First-principles data

(100) Hf2Co2In surface [#127], d_slab = 7.1 Å by r²SCAN => vacuum work function 3.75 eV
(111) Ca6Mg2N surface [#225], d_slab = 11.8 Å by GGA-PBEsol => vacuum work function 3.35 eV
(110) Ba4SrZn5 surface [#123], d_slab = 11.2 Å by GGA-PBEsol => vacuum work function 2.59 eV
Zr8N3O2 [C2/m], (110) surface, 16.5 Å film by WC => vacuum work function 2.36 eV